Computed values

enargite-type Cu₃PS₄ was studied in HSE06 hybrid DFT, where its calculated widest gap near the Fermi level equals 2.329 eV and its calculated gap between filled and empty levels equals 2.329 eV.
A substitutional O impurity at the F site (5-fold site) in Fr₄TlF₅ in I4, No. 79 (1 in 15) was studied in DFT (PBEsol), where its net spin moment of the cell equals 1 μB and its largest spin moment on one atom equals 0.411 μB.